Formula	System	Method	Remark	Core-level W 4f7/2 binding energy (from the Fermi level, calibrated to one measured line) [eV]	Core-level W 4f7/2 binding-energy shift (relative to the substrate's own line) [eV]
pristine W(110)	surface W atom (bonded to H and 10 W; level with the adsorbate-free surface's top heavy atom; one of 3 alike) beside reacted SiH2(NEt2)2 (split into C8H21N2Si (on W) and H (on W)), coverage 0.67 per nm²	RPBE ΔSCF on r2SCAN+rVV10 geometries	its lab check passed, but had no case like this; other products may be lower	31.21	-0.18